Computed values

non-crystalline In-Zn oxide of metal composition In:Zn = 1:5, In atom (bonded to 5 O; to 6 O without the defect; 2.26 Å from the defect) at an O vacancy (charge +2; the missing O was bonded to 1 In and 3 Zn; nearest metals Zn at 2.2 Å, In at 2.3 Å, Zn at 2.3 Å, Zn at 2.5 Å and Zn at 3.3 Å) by DFT-r2SCAN (remark: not checked against measurements; a learned potential made the glass; without the cell's charged background, about 0.2 eV higher per unit of positive charge; with the core hole its sign may differ) → initial-state In 1s binding-energy shift (relative to its element's mean in the defect-free film) 0.40 eV, initial-state In 1s binding-energy shift (relative to the same atom without the defect) 0.64 eV
uncovered (111) face of Y2O3 in its bixbyite form, surface Y atom (bonded to 5 O, and to Cl of the adsorbate; 1.1 Å below the adsorbate-free surface's top heavy atom; Y-O 2.17 to 2.31 Å, Y-adsorbate Cl 2.74 Å; one of 4 alike) beside reacted HfCl4 (split into Cl3Hf (on O and Y) and Cl (on Y)), coverage 0.52 per nm² by r²SCAN ΔSCF on r²SCAN+rVV10 geometries (remark: its lab check passed, but had no case like this; other products may be lower; less sure for a transition metal in a compound) → core-level Y 3d5/2 binding-energy shift (relative to the substrate's own line) 0.13 eV, initial-state part of the Y 3d5/2 shift (relative to the substrate's own line) 0.07 eV, final-state (screening) part of the Y 3d5/2 shift (relative to the substrate's own line) 0.06 eV
non-crystalline In-Ga oxide of metal composition In:Ga = 1:2, In atom (bonded to 5 O; 2.95 Å from the defect) at interstitial H (charge -1; as H on metal; nearest metals In at 1.8 Å, Ga at 2.3 Å, Ga at 2.5 Å, In at 3.0 Å and In at 3.1 Å) by LAK on r²SCAN geometries (remark: such values missed their lab check, which had only other elements; a learned potential made the glass; usually not the lowest form at this charge; the sign means little, as η is near 1) → quadrupole coupling C_Q of ¹¹⁵In 305 MHz
amorphous phase of In-Ga-Zn-O with 1:3:2 cation stoichiometry, Ga atom (bonded to 4 O; 3.87 Å from the defect) at an O vacancy with one H 3.8 Å away (charge -1; as H on metal; the missing O was bonded to 3 Ga; the metals nearest to the vacant site are Ga at 1.4 Å, In at 2.1 Å, Zn at 2.4 Å, Ga at 3.3 Å and Ga at 3.4 Å) by HSE06 on r²SCAN geometries (remark: such values missed their lab check; a learned potential made the glass; metals trap two of the electrons, and in HSE06 such forms are almost never as stable as charge +1) → quadrupole coupling C_Q of ⁷¹Ga 11.4 MHz
the gas-phase dissociative ionization e⁻ + Ru(PF3)5 → Ru(PF3)4⁺ + PF3 + 2 e⁻ by B2GP-PLYP-D3(BJ)//ωB97X-D3(BJ) (remark: not checked against measurements) → thermochemical threshold energy at 0 K 9.86 eV
rutile SnO2 (space group P42/mnm), Pd on Sn's site, charge -1, spin 1/2, about C2h symmetry, nucleus: Sn with 6 O at 2.05 to 2.09 Å, 3.68 Å from the atom with the most spin, mean of 2 alike by r²SCAN on HSE06 geometries → net spin on the atom (in its Voronoi cell) 0.001 electrons
oxidative addition reaction Ir(CH2CHCH2)(CO)2 + CH4 → IrH(CH2CHCH2)(CH3)(CO)2 in the gas phase by ωB97M-V//ωB97X-D3(BJ) → Eckart tunneling factor at the highest transition state (100 °C) 1.8, Eckart tunneling factor at the highest transition state (200 °C) 1.4, Eckart tunneling factor at the highest transition state (300 °C) 1.3, Eckart tunneling factor at the highest transition state (400 °C) 1.2
hafnium orthosilicate (space group I4_1/amd), Fe_Hf, charge 0, spin 3, about C1 symmetry, nucleus: O with 1 Si at 1.64 Å, 1 Fe at 2.11 Å and 1 Hf at 2.24 Å, 2.11 Å from the atom with the most spin by r²SCAN on HSE06 geometries (remark: the ground state is unsure; in a test radical the isotropic part was over 25% off the all-electron value) → isotropic ¹⁷O hyperfine coupling a -12.6 MHz, axial ¹⁷O hyperfine coupling b (A∥ = a + 2b) -1.42 MHz
CuAu-I ordered InGaAs2 (space group P-4m2), Re_Ga, In and Ga in alternate (001) planes (the real alloy is mostly random), charge 0 by DFT-r2SCAN (remark: such values missed their lab check; one k-point can split like atoms by about 0.3 eV) → initial-state As 3d binding-energy shift from the perfect crystal (mean over 4 atoms 2.4 Å from the defect's centre) 0.00 eV
surface reaction MoBr4* + Si* ⟶ MoBr3* + SiBr* over Si-terminated Mo3Si(110) with 17.7 nm⁻² of preadsorbed Si, 1.35 nm² cell by harmonic transition-state theory on optB88-vdW//rev-vdW-DF2 (remark: the same calculation in rev-vdW-DF2 missed its lab check on clean surfaces' barriers; the surface itself rearranges; an adsorbed state may be short-lived; the barrier may be too high, as the path starts above the reactants' lowest state; the search may have missed a lower arrangement of the layer; a lower path, on which other bonds change too, may exist; the barrier may be too low, as DFT didn't follow the whole path; DFT didn't follow the whole path) → log10 of the backward rate constant in s⁻¹ (300 °C, per site at unit coverages) -7.7
zinc-doped wurtzite BeO (25% of cation sites), stress-free, one quasi-random Be36Zn12O48 cell by DFT-HSE06 (remark: not checked against measurements) → static permittivity perpendicular to c (at fixed strain) 7.79, static permittivity along c (at fixed strain) 8.68, optical permittivity perpendicular to c 3.16, optical permittivity along c 3.22
β-silicon nitride (space group P6_3/m), B_Si, neutral, 1 unpaired electron, 1e20 defects/cm³, averaged over directions by PBEsol (partly with r²SCAN force constants) + T-matrix and Boltzmann transport (remark: the same calculation in r2SCAN missed its lab check; leaves out scattering by the defect's spin or reorientation; this method makes the pure crystal's conductivity far too high; sensitive to a small gap between the defect's levels) → lattice thermal conductivity at 300 K (with only the defect's mass change) 147 W/(m K), lattice thermal conductivity at 300 K (with only the defect's force-constant change) 118 W/(m K)